Within r2SCAN, aluminum substituting for germanium (Al_Ge) (site 2 of 3) in Ge4InPd3Sr2 (No. 21) (substitution level 1/12) is found to have a density of states within about 0.4 eV of the Fermi level of 0.402 states/eV per atom.

Within PBEsol, a neutral Sn-on-La antisite in LaSnSe (P4/nmm) (24-atom cell) is found to have a density of states within about 0.4 eV of the Fermi level of 0.521 states/eV per atom.

Within HSE06, a neutral copper-site vacancy (V_Cu) in Cu2OTi3 (No. 213) (supercell of 24 atoms) is found to have a density of states within about 0.4 eV of the Fermi level of 0.668 states/eV per atom.

A neutral Rh vacancy in RhPd3 (Pm-3m) (32-atom cell) was studied in r2SCAN+SOC, where its density of states within about 0.4 eV of the Fermi level equals 1.648 states/eV per atom.

Within r2SCAN+rVV10, magnesium substituting for manganese (Mg_Mn) in AlMn2 (No. 139) (substitution level 1/18) (remark: doubtful: the average over energy may be far from the value at the Fermi level itself, and can even change the other way) is found to have a density of states within about 0.4 eV of the Fermi level of 0.808 states/eV per atom.

Al2LaMgPt2 (No. 164) was studied in r2SCAN, where its density of states within about 0.4 eV of the Fermi level equals 0.521 states/eV per atom.

Within r2SCAN, FeGa4Ru3 (No. 123) is found to have a density of states within about 0.4 eV of the Fermi level of 0.629 states/eV per atom and a largest spin moment on one atom of 2.483 μB.

Within TM, molybdenum diarsenide (No. 36) is found to have a density of states within about 0.4 eV of the Fermi level of 0.258 states/eV per atom.

Within rev-vdW-DF2, NbTe3 (No. 11) is found to have a density of states within about 0.4 eV of the Fermi level of 0.535 states/eV per atom.

Within HSE06, a neutral strontium-on-lanthanum antisite (Sr_La) (site 2 of 3) in In6La5Sr (No. 71) (supercell of 24 atoms) is found to have a density of states within about 0.4 eV of the Fermi level of 0.523 states/eV per atom.

Within HSE06, tellurium substituting for antimony (Te_Sb) in ordered AlAs0.5Sb0.5 (No. 166) (substitution level 1/13) is found to have a density of states within about 0.4 eV of the Fermi level of 0.284 states/eV per atom.

Co2Fe13Pt (No. 123) was studied in optPBE-vdW, where its density of states within about 0.4 eV of the Fermi level equals 0.753 states/eV per atom, its spin polarisation near the Fermi level equals -14.18 % and its largest spin moment on one atom equals 2.605 μB.

Phosphorus substituting for nitrogen (P_N) (site 5 of 5) in C2Hf4N5Zr3 (No. 107) (x_P = 20%) was studied in HSE06, where its density of states within about 0.4 eV of the Fermi level equals 0.233 states/eV per atom.

Within N12, a neutral titanium-site vacancy (v_Ti) in IrTiV2 (No. 131) (supercell of 32 atoms) is found to have a density of states within about 0.4 eV of the Fermi level of 0.960 states/eV per atom.

Copper substituting for gold (Cu_Au) in AgAuCa2 (No. 225) (substitution level 1/8) was studied in LDA, where its density of states within about 0.4 eV of the Fermi level equals 0.636 states/eV per atom.

A neutral magnesium self-interstitial (Mg_i) in Mg3N8Ta3Ti (No. 166) (supercell of 30 atoms) was studied in r2SCAN, where its density of states within about 0.4 eV of the Fermi level equals 0.243 states/eV per atom.

Mo2Nb3W2 (No. 69) was studied in PBEsol, where its density of states within about 0.4 eV of the Fermi level equals 0.617 states/eV per atom.

Tin substituting for arsenic (Sn_As) (9-fold site) in AsHfMo (No. 157) (substitution level 1/9) was studied in r2SCAN+SOC, where its density of states within about 0.4 eV of the Fermi level equals 0.495 states/eV per atom.

Zirconium substituting for hafnium (Zr_Hf) in Ga9Hf2Mg (No. 123) (substitution level 1/8) was studied in PBEsol, where its density of states within about 0.4 eV of the Fermi level equals 0.385 states/eV per atom.

Within N12, GePdPt (No. 186) is found to have a density of states within about 0.4 eV of the Fermi level of 0.338 states/eV per atom.

Within r2SCAN+SOC, lead substituting for gallium (Pb_Ga) in GaPdRhTi (No. 119) (substitution level 1/8) is found to have a density of states within about 0.4 eV of the Fermi level of 0.556 states/eV per atom.

Br substituting for Te in Co2AuTe4 (I41/amd) (1 in 16) was studied in HSE06, where its density of states within about 0.4 eV of the Fermi level equals 0.216 states/eV per atom.

A neutral Ru vacancy in CaRu2P2 (I4/mmm) (25-atom cell) was studied in HSE06, where its density of states within about 0.4 eV of the Fermi level equals 0.246 states/eV per atom.

Within HSEsol, a neutral nickel self-interstitial (Ni_i) in IrNiSrZn (No. 160) (supercell of 32 atoms) is found to have a density of states within about 0.4 eV of the Fermi level of 0.390 states/eV per atom.

Tin substituting for selenium (Sn_Se) (site 2 of 2) in 4H(b)-tantalum diselenide (substitution level 1/24) was studied in optB88-vdW, where its density of states within about 0.4 eV of the Fermi level equals 0.563 states/eV per atom.

Fe2MnNi3 (No. 129) was studied in PBEsol, where its density of states within about 0.4 eV of the Fermi level equals 1.189 states/eV per atom, its spin polarisation near the Fermi level equals 17.87 %, its shear modulus (Hill average) equals 97.90 GPa, its Young's modulus (Hill average) equals 249.1 GPa, its elastic constant C11 equals 224.6 GPa and its elastic constant C12 equals 155.7 GPa.

AgBa2 (No. 157) was studied in HSE06, where its density of states within about 0.4 eV of the Fermi level equals 0.932 states/eV per atom.

Within r2SCAN, Ga substituting for Sn (next to 3 Si and 1 Sn) in Sn3GeSi12 (Cm) (1 in 9) (remark: doubtful: the average over energy may be far from the value at the Fermi level itself, and can even change the other way) is found to have a density of states within about 0.4 eV of the Fermi level of 0.057 states/eV per atom.

P substituting for N (site 2 of 4) in Hf2Ti3CN4 (I4mm) (1 in 20) was studied in OFR2, where its density of states within about 0.4 eV of the Fermi level equals 0.380 states/eV per atom.

Hf5Ru3 (No. 123) was studied in MS-PBEl, where its density of states within about 0.4 eV of the Fermi level equals 0.707 states/eV per atom.

Within LDA, a neutral carbon-site vacancy (V_C) (site 1 of 6) in C3GeSi3Sn (No. 1) (supercell of 32 atoms) is found to have a density of states within about 0.4 eV of the Fermi level of 0.158 states/eV per atom.

ordered PtSSe0.6Te0.4 (No. 156) was studied in SCAN+rVV10, where its density of states within about 0.4 eV of the Fermi level equals 0.245 states/eV per atom.